Computed values

* MgSiN$_{2}$ (010) on cubic BN (110): r²SCAN+rVV10 with HSE06 band edges barrier height for holes going from MgSiN$_{2}$ to BN -0.472 eV, barrier height for electrons going from BN to MgSiN$_{2}$ -0.676 eV
* InP (110) on MgH$_{2}$ (101), lattice match 2: r²SCAN+rVV10 with HSE06 band edges barrier height for holes going from InP to MgH$_{2}$ 1.98 eV, barrier height for electrons going from MgH$_{2}$ to InP -1.52 eV